Calculated properties

zinc-blende gallium monoarsenide (F4̄3m, no. 216), Mg(Ga)-Ga(As) complex, charge -1, atom: Mg with 3 As at 2.52 to 2.53 Å and 1 Ga at 2.93 Å, part of the defect by r2SCAN ΔSCF (remark: such values missed their lab check, which had only other elements; one k-point can split like atoms by about 0.3 eV; the frozen core may make Mg's shifts 10 to 20% too large) → Mg 2p XPS chemical shift vs. Mg on the Ga site (q = -1) 0.71 eV, initial-state contribution to the Mg 2p core-level shift relative to substitutional Mg on the Ga site in charge state -1 0.81 eV, final-state component of the Mg 2p CLS (vs. Mg_Ga with q = -1) -0.10 eV
2H-aluminium nitride, Sc(Al)-Mg(Al) complex, charge -1, atom: Mg with 4 N at 2.01 to 2.04 Å, part of the defect by HSE06 ΔSCF on r2SCAN geometries (remark: such values missed their lab check, which had only other elements; the frozen core may make Mg's shifts 10 to 20% too large) → Mg 2p XPS chemical shift vs. Mg on the Al site (q = -1) 0.02 eV
MgO (Fm-3m), Ga on Mg's site next to N on O's site, charge 0, atom: Mg with 1 N at 2.09 Å and 5 O at 2.10 to 2.14 Å, 2.1 Å from the defect by HSE06 ΔSCF on r2SCAN geometries (remark: such values missed their lab check, which had only other elements; the frozen core may make Mg's shifts 10 to 20% too large) → ΔEB(Mg 2p) relative to the perfect crystal -0.44 eV
monoclinic hafnium dioxide (P2₁/c, no. 14), Mg(Hf)-Mg(Hf) complex, charge -2, atom: Mg with 6 O at 2.05 to 2.32 Å, part of the defect by PBEsol ΔSCF on r2SCAN geometries (remark: such values missed their lab check, which had only other elements; the frozen core may make Mg's shifts 10 to 20% too large) → Mg 2p XPS chemical shift vs. Mg on the Hf site (q = -2) 0.15 eV